Simulation summary

r2SCAN+rVV10 run on Bi4RbSe7 (C2/m, #12) finished: largest principal value of the r2SCAN BTE lattice thermal conductivity tensor at room temperature = 1.17 W/m·K
HSE06 run on BCu2InSe4 (I-4, #82) finished: calculated E_g (direct) = 1.76 eV, calculated E_gap with SO coupling = 1.67 eV
r2SCANh run on La3Ga5O12 (Ia-3d) finished: mean atomic volume = 12.6 A^3/atom
r²SCAN run on rock-salt PY (Fm-3m, #225) finished: density ρ = 4.34 g cm⁻³, decomposition energy ΔE_d (compound minus competing phases) = -270 meV atom⁻¹, cohesive energy = 5.62 eV atom⁻¹, density of states at the Fermi level = 0.07 per eV per atom [measured: density 4.32 g/cm³ (X-ray), cohesive energy 5.446 eV per atom (heats of formation)]
r²SCAN run on ordered Ga0.5Al0.5P (P-4m2, #115) finished: largest principal value of the r2SCAN BTE lattice thermal conductivity tensor at room temperature = 57.20 W/m·K
r²SCAN run on B4Co4TaY (P4/mmm, #123) finished: shear elastic modulus = 147 GPa, elastic modulus (E) = 356 GPa
r²SCAN run on Ca4MnO5 (I4/m, #87) finished: magnetic moment = 0.00 μ_B/atom
r²SCAN run on half-Heusler GePtTi (F-43m, #216) finished: density ρ = 9.96 g cm⁻³, decomposition energy ΔE_d (compound minus competing phases) = -232 meV atom⁻¹, cohesive energy = 5.72 eV atom⁻¹
r2SCAN+U run on juangodoyite Na2Cu(CO3)2 (P21/c) (remark: the magnetic order is undecided) finished: largest site-resolved magnetic moment = 0.69 Bohr magnetons, J_s = 0.09 T, E(lowest non-FM order) − E(FM) = 0.0 meV per magnetic atom
r2SCAN+rVV10 run on Pd3S(112) surface (Cmcm, #63) finished: γ_surf = 1.28 J m⁻²
r2SCAN+rVV10 run on Sr5Nb4O15 (P-3c1) finished: formation enthalpy = -3.28 eV atom⁻¹
r²SCAN run on Cu4KSe3 (P4/mmm, #123) finished: formation enthalpy = -0.45 eV atom⁻¹
r2SCAN, with independent particles run on Cu3Nb2O8 (P-1, #2), gap: own, wavelength: 193, period: 100, width: 30, height: 150 finished: real part of the film's complex refractive index at 193 nm = 2.04, film extinction coefficient at 193 nm = 0.91
an independent-particle absorption spectrum (r2SCAN, shifted to HSE06's gap) run on ordered Ga0.2Al0.8Sb (Imm2, #44) finished: calculated energy of the absorption threshold above the fundamental gap = 0.28 eV, birefringence (λ = 589 nm) = 0.045, index of refraction n for 589 nm light = 3.92
r²SCAN run on Sn2Te3 (Pnma), (101) surface finished: γ_surf = 0.13 J m⁻²
Boltzmann equation in r2SCAN run on wolframite InO4Ta finished: fraction of the phonon thermal conductivity carried by interband tunneling at room temperature (r2SCAN BTE) = 2.60 %, max/min LTC anisotropy at room temperature (DFT-r2SCAN + BTE) = 1.68, worst-direction phonon thermal conductivity k_ph at room temperature (Boltzmann transport, r2SCAN) = 9.53 W/m·K, average relative linewidth ⟨Γ/ω⟩ at room temperature from the r2SCAN phonon Boltzmann equation = 1.42 %, orientation-averaged phonon thermal conductivity at room temperature from r²SCAN Boltzmann transport calculations = 12.75 W/m·K
HISS run on CGa2S (I-42d, #122) finished: calculated E_g (HISS) = 2.90 eV, calculated smallest vertical gap relative to the band gap E_g, both from HISS = 0.00 eV
harmonic phonons in HSE06 (as a correction to r2SCAN's) run on Al10O19Si2 (Pm, #6) finished: HSE06-calculated single-axis √⟨u²⟩ of O at T = 298 K = 0.075 Å, average O phonon frequency (HSE06) = 532 1/cm
r2SCANh run on ordered Mg0.5Hg0.5SiP2 (I-4, #82) finished: static dielectric constant κ = 12.0
HSE06 run on Gd2HgO4 (C2/m, #12) finished: calculated bandgap energy = 3.71 eV
r²SCAN run on Al11Tc4(111) surface (P-1, #2) finished: γ_surf = 1.82 J m⁻²
PBEsol run on Cr3NNb3 (Fd-3m, #227), wavelength: 633, thickness: 10 finished: volume-normalized absorption cross-section of a small spherical particle in water, averaged over λ = 400–700 nm = 9.8 μm² per μm³, volume-normalized absorption cross-section of a small spherical particle in water, averaged over λ = 700–1350 nm = 3.01 μm² per μm³, average interband ε_2 from 800 to 2500 nm = 63.8
r²SCAN run on C2SiTi4(010) surface (Cmcm, #63) finished: work function φ = 4.59 eV
r2SCAN+rVV10 run on N6W5(11-23) surface (P6_3/mcm, #193) finished: work function φ = 4.29 eV
r2SCAN's bands fitted to HSE06's (with spin-orbit coupling) run on inverse spinel O4SnZn2 (P4_122, #91), temperature: 600, bands: hse06, carriers: holes, doping: 19 finished: HSE06+SOC band gap of the bands used = 3.30 eV
r2SCAN+U run on BF5Ni (C2/c, #15) finished: formation enthalpy = -2.72 eV atom⁻¹
r²SCAN run on Co2FeO4(110) surface (Imma, #74) (remark: may be polar) finished: γ_surf = 1.34 J m⁻²
r²SCAN run on A15 Nb3Ga (Pm-3n) finished: width of the photon-energy range with indefinite permittivity = 0.00 eV, C* = 5, CIE L* = 81, a* value = 1, color coordinate b* = 5, minimum plasma frequency over polarization directions = 4.57 eV
PBEsol, harmonic run on N6Ti3W (Cmc2_1, #36) finished: lowest zone-centre optic phonon wavenumber calculated with PBEsol (negative when imaginary) = -27 1/cm, GGA-PBEsol frequency of the top Gamma-point phonon excluding the LO shift = 937 1/cm, PBEsol-calculated frequency of the lowest-lying cell-doubling phonon (negative for an unstable mode) = -48 1/cm, GGA-PBEsol frequency of the leading phonon instability (negative, 0 if absent) = -48 1/cm, upper edge of the PBEsol phonon spectrum = 949 1/cm
HSE06 run on GeKS3Tl (C2/m, #12) finished: calculated E_g (direct) = 2.84 eV
full matrix elements in PBEsol, on HSE06's bands run on cubic AlAs finished: full-matrix-element electron mobility = 500 cm2/V·s, hole mobility calculated with full matrix elements = 210 cm2/V·s
at 0 K, r2SCAN run on BaCdGa4O8 (Imm2) finished: largest component of the clamped Pockels tensor = 1.32 pm/V, highest ratio of constant-strain n³r to relative permittivity along the field = 0.84 pm/V, maximum clamped electro-optic figure of merit n³r = 9.2 pm/V